First-principles data

- SbSeBr (Pnma): DFT-r2SCAN calculated EP at the smallest direct gap 0.26 eV
- Rb2CuTaSe4 (Fddd): r2SCAN+rVV10 calculated EP at the smallest direct gap 0.08 eV
- CuAlSi₂As₄ (No. 82), gap: HSE06, wavelength: 589, thickness: 500: DFT-r2SCAN calculated EP at the smallest direct gap 0.00 eV
- RbCuO2 (Cmcm): DFT-r2SCAN calculated EP at the smallest direct gap 0.00 eV
- Ba₂HgBr₆ (No. 225): DFT-r2SCAN calculated EP at the smallest direct gap 0.00 eV
- InSiTe₃ (No. 162): DFT-r2SCAN calculated EP at the smallest direct gap 0.09 eV
- ThSeS (No. 62), gap: HSE06, wavelength: 589, thickness: 500: DFT-r2SCAN calculated EP at the smallest direct gap 0.00 eV
- TiS₂ (No. 166): r2SCAN+rVV10 calculated EP at the smallest direct gap 2.04 eV, calculated absorption onset relative to the band gap 0.44 eV
- Rb₂Te₂ (No. 189), gap: HSE06, wavelength: 500, thickness: 500: r2SCAN+rVV10 calculated EP at the smallest direct gap 0.05 eV
- α-GaF₃, gap: HSE06, wavelength: 589, thickness: 500: DFT-r2SCAN calculated EP at the smallest direct gap 0.00 eV
- SrAlSiH (No. 156): r2SCAN+rVV10 calculated EP at the smallest direct gap 1.43 eV, calculated absorption onset relative to the band gap 0.63 eV
- K2S (Pnma): r2SCAN+rVV10 calculated EP at the smallest direct gap 1.74 eV
- Ti3O3N2 (Cmcm): DFT-r2SCAN calculated EP at the smallest direct gap 1.05 eV
- kesterite Cu₂ZnGeSe₄: DFT-r2SCAN calculated EP at the smallest direct gap 1.81 eV
- KNbSe₂ (No. 194): r2SCAN+rVV10 calculated EP at the smallest direct gap 2.37 eV, calculated absorption onset relative to the band gap 0.37 eV
- Rb₂PtCl₄ (No. 123): r2SCAN+rVV10 calculated EP at the smallest direct gap 0.00 eV
- WOBr4 (I4): r2SCAN+rVV10 calculated EP at the smallest direct gap 1.57 eV
- monoclinic CaGe₂O₅: r2SCAN+rVV10 calculated EP at the smallest direct gap 0.00 eV
- Hg₃GaSn₂F₉ (No. 2): DFT-r2SCAN calculated EP at the smallest direct gap 0.68 eV
- LaCdSbO (No. 129): DFT-r2SCAN calculated EP at the smallest direct gap 0.00 eV, calculated absorption onset relative to the band gap 0.76 eV
- NbOCl2 (Fddd), gap: HSE06, wavelength: 420, thickness: 500: r2SCAN+rVV10 calculated EP at the smallest direct gap 0.01 eV
- CdZnSe2 (R3m): r2SCAN+rVV10 calculated EP at the smallest direct gap 5.88 eV, calculated absorption onset relative to the band gap 0.11 eV
- ScGaS₂ (No. 166): DFT-r2SCAN calculated EP at the smallest direct gap 0.01 eV
- cubic perovskite CsCdF3 (Pm-3m), gap: HSE06, wavelength: 589, thickness: 500: DFT-r2SCAN calculated EP at the smallest direct gap 5.18 eV